Simulation summary

When Mn2Au3 (I4/mmm) is calculated with BEEF-vdW (remark: doubtful: it includes the strain energy of another functional's geometry), the ΔEf is -0.1 eV atom⁻¹. When BaPtIrSi2 (I-4m2) is calculated with MACE-MPA-0 (machine-learned potential) (remark: doubtful: it relaxed to a cell whose proportions differ from the given one's by over 8%), the ΔEf is -0.8 eV atom⁻¹. When WNi7 (P-6m2) is calculated with PBEsol, the ΔEf is 0.0 eV atom⁻¹. We ran PET-OMat-S (machine-learned potential) on Cu2AlBSe4 (Ama2) and found that its ΔEf is -0.3 eV atom⁻¹. We ran HSE06 on PbZnSe2 (P4/mmm) (remark: doubtful: it includes the strain energy of another functional's geometry) and found that its ΔEf is -0.4 eV atom⁻¹. When Rb2Ag2HfSe4 (C222) is calculated with rMS-RPBEl, the ΔEf is -1.0 eV atom⁻¹. When Ru3Cu2Co2 (C2/m) is calculated with MACE-MPA-0 (machine-learned potential), the ΔEf is 0.2 eV atom⁻¹. We ran r2SCAN+SOC on ZrNbGa4 (P6/mmm) and found that its ΔEf is -0.3 eV atom⁻¹. We ran rev-vdW-DF2 on germanium phosphide (Cmc21) and found that its ΔEf is 0.0 eV atom⁻¹. When GeP (C2/m) is measured, the formation enthalpy is -21 kJ/mol (298.15 K). When Ga4PAs3 (Amm2) is calculated with r2SCAN, the ΔEf is -0.5 eV atom⁻¹. We ran RPA@r2SCAN on CdSbP (C2) and found that its ΔEf is 0.0 eV atom⁻¹. We ran r2SCAN+SOC on HfZrW2Si4 (Pmmm) and found that its ΔEf is -0.1 eV atom⁻¹.